DFT results

[rev-vdW-DF2//r2SCAN+rVV10] bare Ru(0001) surface, inhibitor layer of methoxytrimethylsilane (bound by SiMe3(OMe) → SiC4H11O* + ½ H2), simulation cell cross-section 1.57 nm² (remark: r2SCAN+rVV10 missed its lab check on layers' densities and losses; a molecule has in effect broken): ΔE_rxn per added molecule, 0.6 → 1.3 nm⁻² = -1.18 eV, ΔE_rxn per added molecule, 1.3 → 1.9 nm⁻² = -1.20 eV, ΔE_rxn per added molecule, 1.9 → 2.5 nm⁻² = -0.45 eV, ΔE_rxn per added molecule, 2.5 → 3.2 nm⁻² = 1.29 eV
[harmonic transition-state theory on rev-vdW-DF2] Langmuir–Hinshelwood step TiI* + H* → Ti* + HI* on the N/Ti-terminated (100) face of TiN (remark: this method missed its lab check on barriers; no saddle, and the path may rise further): log10 k_fwd (s⁻¹ per site, unit coverages) at 200 °C = -9.6, log10 k_fwd (s⁻¹ per site, unit coverages) at 300 °C = -5.5, log10 k_fwd (s⁻¹ per site, unit coverages) at 400 °C = -2.7
[ωB97M(2)//PBE0-D3(BJ)] gas-phase reaction WF6(NCMe) → WF6 + MeCN, NCMe: acetonitrile (remark: this method missed its lab check; a ligand is only loosely held): DH_298 (bond dissociation enthalpy) = 4.8 kJ/mol
[transition-state theory on rev-vdW-DF2//r2SCAN+rVV10] amorphous SiO2 with 4.1 OH/nm², reaction O-H* + Mo(NtBu)2(NMe2)2 → O-Mo(NtBu)2(NMe2)* + HNMe2 (Mo(NtBu)2(NMe2)2 = bis(tert-butylimido)bis(dimethylamido)molybdenum) at a full inhibitor layer of (dimethylamino)trimethylsilane (bound by SiMe3(NMe2) + H* → SiC3H9* + C2H7N; 2.8 per nm²), less one molecule per cell,, 1.45 nm² slab cell, gas phase at 10 Pa (remark: not checked against measurements; one patch of a glass that a learned potential made; the slab has a lower form; with estimated vibrations): Arrhenius activation energy Ea with the adsorbed state as initial state, T = 250 °C = 0.24 eV, log10 of the surface reaction rate constant relative to the adsorbed state, k in s⁻¹, T = 250 °C = 9.0, decadic logarithm of the reverse reaction rate constant, k in s⁻¹, at 250 °C = 9.2, log10 of the fraction of impinging molecules that react at 250 °C = -5.6
[LAK on r2SCAN geometries] a-In–Ga–Zn–O with cation ratio In:Ga:Zn = 1:1:4, O atom (of a hydroxyl; neighbours Ga at 1.94 Å (which has 5 O), Zn at 2.03 Å (4 O); H at 0.968 Å; 0.97 Å from the defect) at interstitial H (charge +1; as a hydroxyl; nearest metals Ga at 2.5 Å, Zn at 2.5 Å, Zn at 2.6 Å, Zn at 2.7 Å and In at 2.8 Å) (remark: such values missed their lab check; a learned potential made the glass): electric quadrupole coupling constant C_Q of the O-17 nucleus = -7.55 MHz, EFG asymmetry parameter η = 0.42
[HSE06 on r2SCAN+rVV10 geometries] antipolar o-Hf0.5Zr0.5O2 (Pbca) with Sn substituted at 18.8% of the cation sites, fully relaxed, single Hf13Zr13Sn6O64 SQS (remark: not checked against measurements): HOMO energy relative to the polar Pca2_1 phase, anion-aligned = -0.10 eV, CBM relative to the polar Pca21 phase's CBM, anion-aligned = -0.16 eV
[ωB97M-V//ωB97X-D3(BJ)] gaseous RuMeF2, name: difluoro(methyl)ruthenium (remark: a ground state's spin is unsure): E(cation, optimized) − E(cation, neutral geometry) = -0.11 eV
[scalar-relativistic LDA] an isolated pair of neutral Pd and Au atoms, lowest electronic state found, spin-unrestricted (remark: unlike r2SCAN's): net unpaired electron count at an internuclear distance of 0.45 Å = 3